DFT results

Task: estimate the PBEsol result for Na6Cl5I (space group Cmmm) (+1% biaxial strain in the (001) plane).
Answer: strain energy per atom 0.398 meV atom⁻¹ and ⟨σ_∥⟩ (tension positive) 0.521 GPa

Task: estimate the CHGNet 0.3.0 (machine-learned potential) result for Cd3S2Te (space group P3m1, No. 156) (-1% biaxial strain in the (0001) plane).
Answer: strain energy per atom 0.966 meV atom⁻¹ and ⟨σ_∥⟩ (tension positive) -0.490 GPa

Task: estimate the PBE result for trigonal Te (space group P3_121, No. 152) (-1% biaxial strain in the (0001) plane).
Answer: strain energy per atom 0.593 meV atom⁻¹ and ⟨σ_∥⟩ (tension positive) -0.251 GPa

Task: estimate the PBE+D4 result for In5P4As (space group I-4m2, No. 119) (+0.75% biaxial strain in the (001) plane).
Answer: strain energy per atom 0.766 meV atom⁻¹ and ⟨σ_∥⟩ (tension positive) 0.601 GPa